PW6B95-D3(BJ)//ωB97X-D3(BJ) predicts that the gas-phase silylation Ti(CH3)Cl3 + SiH4 → Ti(SiH3)(CH3)Cl2 + HCl (remark: not checked against measurements) has a reaction enthalpy at 298 K of 182.2 kJ/mol.

ωB97M-V//ωB97X-D3(BJ) gives the oxidative addition reaction RuCl2(CO)2 + NH3 → RuH(NH2)Cl2(CO)2 in the gas phase (remark: this method missed its lab check on transition metals' reaction enthalpies) a reaction enthalpy at 298 K of 56.8 kJ/mol, a Gibbs energy of reaction at 100 °C and 1 bar of 113.1 kJ/mol, a Gibbs energy of reaction at 200 °C and 1 bar of 127.9 kJ/mol, a Gibbs energy of reaction at 300 °C and 1 bar of 142.4 kJ/mol and a Gibbs energy of reaction at 400 °C and 1 bar of 156.7 kJ/mol.

r²SCAN-D4//ωB97X-D3(BJ) predicts that the gas-phase ligand exchange IrF6 + Si2H6 → IrHF5 + SiH3SiH2F (remark: not checked against measurements; strong spin-orbit coupling is left out) has a reaction enthalpy at 298 K of -109.6 kJ/mol.

CCSD(T)//ωB97X-D3(BJ) predicts that the vapor-phase conversion of TiI4 and Al(CH3)2Cl into TiClI3 and Al(CH3)2I by exchange of ligands (remark: not checked against measurements) has a reaction enthalpy at 298 K of 9.3 kJ/mol.

ωB97M-V//ωB97X-D3(BJ) predicts that the gas-phase abstraction Cu(iPr-amd) + OH → Cu(CH3CH(CH2)NC(CH3)NCH(CH3)CH3) + H2O (iPr-amd: N,N'-diisopropylacetamidinate) (remark: this method missed its lab check on transition metals' reaction enthalpies) has a reaction enthalpy at 298 K of -91.8 kJ/mol, a Gibbs energy of reaction at 100 °C and 1 bar of -89.9 kJ/mol, a Gibbs energy of reaction at 200 °C and 1 bar of -89.5 kJ/mol, a Gibbs energy of reaction at 300 °C and 1 bar of -89.2 kJ/mol and a Gibbs energy of reaction at 400 °C and 1 bar of -89.0 kJ/mol.

r²SCAN-D4//ωB97X-D3(BJ) predicts that the insertion reaction TiCl4 + SiF2 → Ti(SiClF2)Cl3 in the gas phase (remark: the same calculation in ωB97M-V missed its lab check on transition metals' reaction enthalpies) has a reaction enthalpy at 298 K of -72.5 kJ/mol.

r²SCAN-D4//PBE0-D3(BJ) predicts that the gas-phase reaction Pt(CH2CHCH2)2 → Pt(CH2CHCH2) + CH2CHCH2 (remark: not checked against measurements) has a reaction enthalpy at 298 K of 373.3 kJ/mol.

ωB97M-V//ωB97X-D3(BJ) gives the vapor-phase conversion of SiHCl3 and Al(C2H5)3 into SiCl3CH2CH3 and AlH(C2H5)2 by exchange of ligands (remark: not checked against measurements) a reaction enthalpy at 298 K of -29.7 kJ/mol, a Gibbs energy of reaction at 100 °C and 1 bar of -33.2 kJ/mol, a Gibbs energy of reaction at 200 °C and 1 bar of -34.6 kJ/mol, a Gibbs energy of reaction at 300 °C and 1 bar of -36.0 kJ/mol and a Gibbs energy of reaction at 400 °C and 1 bar of -37.5 kJ/mol.

ωB97M(2)//PBE0-D3(BJ) predicts that the gas-phase reaction Ir(EtCp)(cod) + NH3 → Ir(NH2)(cod) + EtCpH (cod: 1,5-cyclooctadiene) (remark: not checked against measurements; a species has a lower, rearranged form) has a reaction enthalpy at 298 K of 257.5 kJ/mol.

r²SCAN-D4//ωB97X-D3(BJ) predicts that the gas-phase reaction Al(CH3CH(CH3)O)(CH3)2 + SiH3NHSiH3 → Al(CH3CH(CH3)O)(N(SiH3)2)(CH3) + CH4 (second reactant: a molecular model of an imide bridge; surface modeled: silicon nitride) (remark: not checked against measurements) has a reaction enthalpy at 298 K of -114.4 kJ/mol.

ωB97M-V//PBE0-D3(BJ) gives the gas-phase reaction Hf(nPr)Cl3 → HfHCl3 + propene (remark: not checked against measurements) a reaction enthalpy at 298 K of 125.2 kJ/mol, a Gibbs energy of reaction at 298 K and 1 bar of 77 kJ/mol, a Gibbs energy of reaction at 500 K and 1 bar of 42 kJ/mol and a Gibbs energy of reaction at 700 K and 1 bar of 7 kJ/mol.

ωB97M(2)//PBE0-D3(BJ) predicts that the gas-phase reaction AsH2(NEtMe) → AsH + HNEtMe (remark: not checked against measurements) has a reaction enthalpy at 298 K of 128.8 kJ/mol.

PBE0-D3(BJ)//ωB97X-D3(BJ) gives the gas-phase reaction CH3CH2SH + Si(O)(OSiH3)3 → CH2CH2SH + Si(OH)(OSiH3)3 (second reactant: a molecular model of a non-bridging oxygen, which is an Si-O radical; surface modeled: silica) (remark: not checked against measurements) a reaction enthalpy at 298 K of -88.2 kJ/mol.

RPBE//PBE0-D3(BJ) gives the gas-phase reaction MoO2F2 → MoO2F + F a reaction enthalpy at 298 K of 547.6 kJ/mol.

r²SCAN-D4//ωB97X-D3(BJ) predicts that the gas-phase reaction WCl5 + Si(CH3)(OSiH3)3 → W(CH3)Cl4 + SiCl(OSiH3)3 (second reactant: a molecular model of a methyl; surface modeled: a low-k organosilicate) (remark: not checked against measurements; strong spin-orbit coupling is left out) has a reaction enthalpy at 298 K of 4.9 kJ/mol.

r²SCAN-D4//ωB97X-D3(BJ) gives the gas-phase protolysis Ga(C2H5)3 + HI → Ga(C2H5)2I + C2H6 a reaction enthalpy at 298 K of -173.5 kJ/mol.

RPBE//PBE0-D3(BJ) gives the gas-phase reaction Al(dmap)(CH3)2 → Al(CH3)2 + dmap (dmap: 1-dimethylamino-2-propoxide) (remark: not checked against measurements) a reaction enthalpy at 298 K of 443.6 kJ/mol.

ωB97M-V//PBE0-D3(BJ) gives the gas-phase reaction Si2Cl6 → 2 SiCl3 (remark: not checked against measurements) a reaction enthalpy at 298 K of 325.2 kJ/mol.

rev-vdW-DF2//PBE0-D3(BJ) predicts that the gas-phase reaction Al(CH3CH(CH2)CH3)2(EtCp) → AlH(CH3CH(CH2)CH3)(EtCp) + CH3C(CH2)CH3 (remark: the same calculation in ωB97M-V missed its lab check) has a reaction enthalpy at 298 K of 89.9 kJ/mol.

ωB97M-V//PBE0-D3(BJ) predicts that the gas-phase reaction Co(EtCp)2 → Co + [CH3][CH2][C]1[CH][CH][CH]([CH]2[CH][CH][CH][C]2[CH2][CH3])[CH]1 (remark: not checked against measurements; a ground state's spin is unsure) has a reaction enthalpy at 298 K of 378.4 kJ/mol.

ωB97M-V//PBE0-D3(BJ) gives the gas-phase reaction cyclo[CH(CH3)CH2CH2CH2CH2CH2] → cyclo[C(CH3)CH2CH2CH2CH2CH2] + H (remark: not checked against measurements) a reaction enthalpy at 298 K of 403.9 kJ/mol.

CCSD(T)//PBE0-D3(BJ) predicts that the gas-phase reaction Sr(acac)2 + H2O → Sr(OH)(acac) + Hacac (acac: acetylacetonato) (remark: not checked against measurements) has a reaction enthalpy at 298 K of 130.3 kJ/mol.

r²SCAN-D4//ωB97X-D3(BJ) (ωB97X-V for some structures) gives the oxidative addition reaction Ru(C6H6) + HI → RuH(C6H6)I in the gas phase (remark: the same calculation in ωB97M-V missed its lab check on transition metals' reaction enthalpies) a reaction enthalpy at 298 K of -283.7 kJ/mol.

r²SCAN-D4//PBE0-D3(BJ) gives the gas-phase reaction cyclo[CH2CH2CH2CHCH] → cyclo[CH2CH2CHCHCH] + H (remark: not checked against measurements) a reaction enthalpy at 298 K of 321.3 kJ/mol.